| Formula | Case | Method | Remark | Bader charge on the reacting Ru atom in the transition state [e] | Bader charge on the reacting C atom in the transition state [e] | Bader charge on the reacting H atom in the transition state [e] |
|---|---|---|---|---|---|---|
| pristine Ru(0001) | reaction Ru(cymene)(chd) → C16H21Ru* + H* (by C-H scission; Ru(cymene)(chd) = (1,3-cyclohexadiene)(p-cymene)ruthenium) at a full inhibitor layer of butanethiol (bound by BuSH → C4H9S* + ½ H2; 5.7 per nm²), less one molecule per cell,, 1.57 nm² cell | r²SCAN+rVV10 | an unconfirmed saddle | 0.09 | -0.17 | -0.05 |